{"formula": "amorphous In-Ga-Zn-O (In:Ga:Zn = 1:4:1)", "case": "Ga atom (bonded to 5 O; 2.41 Å from the defect) at interstitial H (charge -1; as a hydroxyl; nearest metals Ga at 2.4 Å, Ga at 2.6 Å, Zn at 2.7 Å, Ga at 2.8 Å and In at 3.0 Å)", "xc": "r²SCAN", "remark": "such values missed their lab check; a learned potential made the glass; it may ionize in a larger cell; metals trap two of the electrons, and in HSE06 such forms are almost never as stable as charge +1", "gallium-71 quadrupolar coupling C_Q [MHz]": -13.3, "quadrupolar asymmetry parameter ηQ": 0.48}